DFT results

Calculations on a sheet of S4 Ti1 V1 with HSEsol (remark: doubtful: this k-mesh is coarse for a metal) yield a work function of 6.00 eV.
With GGA-PBEsol, we obtain for Bi1 Na2 O6 Ta1 (P4/mmm) (+2% uniaxial strain parallel to [100]) a calculated band gap of 0.00 eV.
Calculations on PbZnTe2 (I4/mcm) (at 4 GPa) with GGA-PBEsol yield a change in volume of -6.823 %.
Calculations on Bi1 Sb1 Se2 Te1 (R3m) with PBE+D3(BJ) yield a lowest optical phonon at the zone centre (negative if imaginary) of 50.17 cm⁻¹.